| formula | case | theory | remark | result |
|---|---|---|---|---|
| hydroxylated α-Al2O3(0001), with 15.3 bridging OH per nm² | band of the bend of OH bonded to two Al (the 4th highest in wavenumber of 4 such; 4 modes per cell) at the reacting site before the step O-H* + O-MoF5* → (O)2MoF4* + HF (earlier: MoF6 binds at O-H and loses F as HF), 1.4 nm² cell | DFT (PBEsol) | not checked against measurements; less sure, as it couples to atoms that were held | infrared intensity per cell for polarization perpendicular to the surface 22 km/mol |
| H-terminated Si(110) | band of the Si-H stretch of SiH bonded to Ge and two Si (one mode per cell) at the reacting site before the step H* + H* → H2(g) (at two bonded surface atoms (Ge-H and Ge-H)), 1.3 nm² cell | DFT (PBEsol) | not checked against measurements | infrared intensity per cell for polarization perpendicular to the surface 8.3 km/mol |
| SiO2 (amorphous, surface OH: 4.1 nm⁻²) | band of the C-H stretch of CH bonded to two C (5 modes per cell) at the reacting site after the step O-H* + SiPh(OMe)3 → O-SiPh(OMe)2* + MeOH, 1.5 nm² cell | rev-vdW-DF2 | not checked against measurements; one small patch, and a learned potential made the glass; the product may have lower forms | infrared intensity per cell for polarization perpendicular to the surface 1.6 km/mol |
| β-Si3N4(0001) with 6.0 NH2 and 6.0 NH per nm² | band of the N-H stretch of hydrogen-bonded NH bonded to Hf and Si (one mode per cell) at the reacting site after the step N-H* + Hf(MeCp)2Me(OMe) → N-Hf(MeCp)2(OMe)* + CH4, 1.5 nm² cell | r2SCAN+rVV10 | not checked against measurements; the product may have lower forms | infrared intensity per cell for polarization perpendicular to the surface 60 km/mol |
| Ge(110) slab with H atoms on the remaining surface sites | band of the antisymmetric deformation of SiH3 bonded to Ge (2 modes per cell) at the reacting site before the step SiH3* → SiH* + H2(g) (at two bonded surface atoms (Ge-SiH3 and Ge-H)), 1.4 nm² cell | rev-vdW-DF2 | not checked against measurements | infrared intensity per cell for polarization perpendicular to the surface 3.7 km/mol |
| bare AlN(10-10) | band of the Mo-O stretch of O bonded to Mo (one mode per cell) at the reacting site after the step MoO2Cl2 → MoO2Cl* + Cl*, 0.9 nm² cell | r2SCAN+rVV10 | not checked against measurements; the product may have lower forms | infrared intensity per cell for polarization perpendicular to the surface 0.9 km/mol |
| hydroxylated (-111) face of monoclinic-phase HfO2 with singly coordinated OH at 2.3 nm⁻² and bridging OH at 2.3 nm⁻² | band of the antisymmetric C-H stretch of CH3 bonded to C (2 modes per cell) at the reacting site after the step OH* + EtSH → SEt* + H2O, 1.3 nm² cell | DFT (PBEsol) | not checked against measurements; the product may have lower forms; rough, from few k-points | IR intensity per cell summed over both in-plane directions 20 km/mol |
| bare ruthenium (0001) substrate | band of the antisymmetric deformation of CH3 bonded to N (mixed with the umbrella of CH3 bonded to N; the higher in wavenumber of 2 such; 2 modes per cell) at the reacting site before the step NMe2* + H* → HNMe2 (earlier: HNMe2 dissociates at a bond to H), 1.0 nm² cell | r2SCAN+rVV10 | not checked against measurements | infrared intensity per cell for polarization perpendicular to the surface 1.4 km/mol |